Calculations on Ca diffusing by the vacancy mechanism in Ti2N in P4_2/mnm (on the Ti sublattice, in a pair with one Ti vacancy) with r²SCAN yield a magnetic moment of the calcium atom in the minimum-energy configuration of 0 μ_B, a ground-state relaxation volume of 6.1 Å3 and a shortest Ca-N distance in the lowest-energy state of 2.20 Å.